At the DFT (r2SCAN) level, double perovskite TaLaCa₂O₆ shows a V/N of 14 Å3/atom.
According to DFT (PBEsol), Pb₂BaTe₃ (P3̄m1) ((0001) biaxial strain, ε = +1%) has a V/N of 36 Å3/atom.
At the DFT (PBEsol) level, Cr₇Ge (Pm3̄) (+2% biaxial (111) strain at constant perpendicular cell length) shows a N(E) within ~0.2 eV of EF of 0.957 states/eV per atom, an E_strain of 15.70 meV atom⁻¹ and an average in-plane stress (σxx + σyy)/2 (tensile > 0) of 10.49 GPa.
According to DFT (r2SCAN), InPd4BiSb2 (Cm) (Imm2 order) has a lattice parameter along the a axis of 8.130 Å, a unit cell dimension b of 11.48 Å, a cell length c of 4.143 Å, a mass per unit volume of 9.867 g/cm^3 and an average nearest-neighbour interatomic distance of 2.729 Å.
According to DFT (r2SCAN), Pt₃Fe₈Mn (P2/m) (remark: not the ground state; doubtful: it relaxed to a cell whose proportions differ from the given one's by over 8%; without LO-TO splitting) has a highest Γ-point phonon frequency of 290 1/cm.
At the DFT (r2SCAN) level, Cu₂GeSTe₂ (Imm2) (sheared by +2.25% between the [100] and [010] axes) shows an average nearest-neighbour interatomic distance of 2.386 Å, a shortest Te–neighbor distance in the first coordination shell of 2.547 Å and a longest Te–X distance (X = first-shell neighbor) of 2.618 Å.
According to DFT (PBEsol), Mo₃Ru₅ (P4/mmm) has a min. optical phonon freq. at Γ (imag. as negative) of 53.57 1/cm.
According to r2SCAN+rVV10, CoCr₄Zr (P4/mmm) (remark: doubtful: the run may have ended in a false, metastable or unconverged electronic or spin state) has a formation energy from the elements of 0.3 eV per atom.
According to SCAN, FeSc₂CaO₆ (R3̄) (remark: doubtful: it includes the strain energy of another functional's geometry) has a formation energy from the elements of -3.0 eV per atom.
At the DFT (PBEsol) level, Zn₅Au (P6̄2m) shows a N(E) within ~0.2 eV of EF of 0.169 states/eV per atom.
According to DFT (r2SCAN), NaTl2TaSe4 (I-42m) has a calculated minimum vertical band gap of 2.112 eV.
According to MACE-MPA-0 (machine-learned potential), Hf₄Ba₅Se₁₃ (I4/mmm) has a formation energy from the elements of -1.6 eV per atom.
At the DFT (r2SCAN) level, Mo₃Si₄C₇ (R3m) (under 5 GPa) shows a calculated band gap Eg of 0.0 eV.
At the hybrid DFT (HSE06) level, AgLa₂Si (Fm3̄m) (remark: without LO-TO splitting) shows a highest Γ-point phonon frequency of 182 1/cm.
According to hybrid DFT (HSE06), Ti3V2N4 (C2/m) (at 8 GPa) has a N(E) within ~0.2 eV of EF of 0.159 states/eV per atom.
At the hybrid DFT (HSE06) level, Ni₃PdFeTi₃ (P4mm) (remark: doubtful: it includes the strain energy of another functional's geometry) shows a formation energy from the elements of -0.3 eV per atom.
According to PET-OMat-S (machine-learned potential), Mn₂Pd₃Fe₃ (Pmmm) ((001) biaxial strain, ε = +0.8%) (remark: not the ground state) has a V/N of 14 Å3/atom.
According to hybrid DFT (HSE06), Sc₂Bi₂BaSe₇ (R32) has a mass per unit volume of 3.963 g/cm^3, an average nearest-neighbour interatomic distance of 2.623 Å, a lattice parameter along the a axis of 7.174 Å, a cell length c of 33.78 Å and a mean Se-site bond distance (CN = 2) of 2.590 Å.
At the DFT (LDA) level, Al₇Pt₅ (Amm2) (remark: doubtful: it includes the strain energy of another functional's geometry) shows a formation energy from the elements of -0.7 eV per atom.
According to EAM (force field), AgPt₆Zr (Cmmm) (P4/mmm-ordered) has a V/N of 16 Å3/atom.
According to MS1, WIn₆O₁₂ (R3̄) ((101̄0) biaxial strain, ε = +0.8%) has a calculated minimum vertical band gap of 2.554 eV.
According to WC, In₃Rh₂Ru (I4/mmm) has a N(E) within ~0.4 eV of EF of 0.346 states/eV per atom.
At the rev-vdW-DF2 level, TaW2SnS8 (P3m1) (+2% uniaxial strain along [11-20]) shows a V/N of 20 Å3/atom.
According to DFT (LDA), InGaAl5As7 (R3m) has a calculated minimum vertical band gap of 0.581 eV.